Calculated properties

Q: What does LAK on r²SCAN geometries give for an O atom (bonded to 2 In and 1 Zn; to 3 In and 1 Zn without the defect; 1.48 Å from the defect) at interstitial H (charge -1; as a hydroxyl; nearest metals In at 2.4 Å, Zn at 2.6 Å, In at 2.8 Å, In at 2.8 Å and In at 3.1 Å) in In-Ga-Zn oxide (amorphous, 4:1:1 metal atomic ratio) (remark: such values missed their lab check; a learned potential made the glass; metals trap two of the electrons, and in HSE06 such forms are almost never as stable as charge +1; includes a lasting rearrangement of the glass)?
A: The ¹⁷O NMR quadrupolar coupling parameter C_Q is 2.45 MHz.

Task: estimate the transition-state theory on r²SCAN+rVV10 result for the reaction [C5H4N]* + Ru(dmbd)(CO)3 → [C5H4N]Ru(dmbd)(CO)2* + CO (Ru(dmbd)(CO)3 = tricarbonyl(2,3-dimethylbutadiene)ruthenium) at a full inhibitor layer of pyridine (bound by pyridine → C5H4N* + ½ H2; 4.7 per nm²) on clean Cu(111) (1.48 nm² periodic slab, gas held at 10 Pa) (remark: not checked against measurements; from a constrained structure, not a true saddle; the final products' energy is unknown; with estimated vibrations).
Answer: log10 of the net turnover frequency in s⁻¹ at 150 °C, neglecting competing reactions -35.9, log10 of the net turnover frequency in s⁻¹ at 250 °C, neglecting competing reactions -29.7 and log10 of the net turnover frequency in s⁻¹ at 350 °C, neglecting competing reactions -25.5

Q: What does HSE06 on r²SCAN geometries give for an O atom (neighbours Ga at 1.84 Å (which has 3 O), Ga at 1.90 Å (4 O), Ga at 1.92 Å (4 O); 2.83 Å from the defect) at an O vacancy (charge +1; the missing O was bonded to 3 Ga; nearest metals Ga at 1.8 Å, Ga at 1.9 Å, Ga at 2.1 Å, Zn at 2.7 Å and Ga at 3.6 Å) in In-Ga-Zn oxide (amorphous, 1:2:1 metal atomic ratio) (remark: a learned potential made the glass; this form is never the stable one in HSE06)?
A: The local s spin magnetization inside the PAW sphere is 0.007 electrons and the p-electron spin moment of the atom within its PAW sphere is 0.054 electrons.

Q: What does PBE0-D3(BJ) give for gaseous Li(NMe2)?
A: The magnitude of the dipole moment is 5.70 D, the HOMO level is -4.13 eV, the calculated E_gap (HOMO-LUMO) is 3.03 eV, the E_ZPE is 210.6 kJ/mol, the S°(298 K) is 293 J/(mol K) and the harmonic wavenumber of the strongest infrared band is 2879 1/cm.

Task: estimate the LAK on r²SCAN geometries result for P63mc ZnO containing 2.6×10²¹ cm⁻³ of Sr_Zn substitutional defects (6.25% of Zn sites) (without spin-orbit coupling, periodic arrangement of neutral dopant atoms, undoped bulk r2SCAN cell dimensions) (remark: not checked against measurements).
Answer: doping-induced valence band edge shift (aligned at the host cores) 0.059 eV, valence-band-edge spectral weight after doping 80 %, Sr-projected weight of the valence-band edge 0.4 %, change in CBM energy due to doping, with the host atom cores as reference 0.165 eV, Bloch character retained by the conduction band edge 89 % and Sr contribution to the conduction band minimum 1.5 %

Q: What does HSE06 on r²SCAN geometries give for O on Te's site at the intrinsic stacking fault on (111) in ZnTe (F-43m, No. 216) (defect charge of 0) (remark: not checked against measurements)?
A: The ΔE_seg (site adjacent to the fault plane, nearest position, negative = segregation favored) is -0.009 eV and the ΔE_seg (most favorable site near the fault, negative = segregation favored) is -0.012 eV.

Q: What does ωB97X-D3(BJ) give for gaseous GaHMe⁺ (singlet, cation of: hydrido(methyl)gallium)?
A: The ZPE correction is 1.168 eV, the lowest normal-mode frequency (harmonic) is 454 1/cm and the highest vibrational frequency in the harmonic approximation is 3166 1/cm.

Q: What does r²SCAN+rVV10 give for the reaction Si-CH3 + HF → Si-F + CH4 of one molecule with one Si-CH3 bond in p-OSG (SiCOH) with 2 CH3 per 3 Si (cell composition Si27C18O45H54) (at one 1.84 Å bond picked for a low transition state, with the attacked Si bonded to O at 1.62, O at 1.62, O at 1.63 and C at 1.84 Å, and the leaving C to H at 1.09, H at 1.09, H at 1.10 and Si at 1.84 Å at angles of 110°, 111° and 111° to the bond, at the transition state) (remark: the glass is a bond-switching model)?
A: The imaginary frequency ωi of the unstable mode in an otherwise rigid glass is 572 1/cm, the distance between the attacked Si and the leaving C is 2.10 Å, the distance between the attacked Si and the F of the molecule is 2.04 Å, the F–H distance (F from the molecule, H the transferred atom) is 1.28 Å and the distance d(C–H) between the leaving and transferred atoms is 1.26 Å.